Calculated properties

Task: estimate the GGA-PBEsol result for CdZn3S2Se2 (space group Cmm2) (remark: without LO-TO splitting).
Answer: top optical phonon 298 cm-1

Q: What does GGA-PBEsol give for InGaAl3P5 (space group Imm2, #44) (+1% biaxial strain in the (001) plane, other dimensions held) (remark: without LO-TO splitting)?
A: The top optical phonon is 449 cm-1.

Q: What does rev-vdW-DF2 give for GaAsSiTe (space group P3m1, #156) (remark: without LO-TO splitting)?
A: The top optical phonon is 415 cm-1.

Task: estimate the GGA-PBEsol result for NaCl2 (space group I4/mmm, #139) (remark: without LO-TO splitting).
Answer: top optical phonon 438 cm-1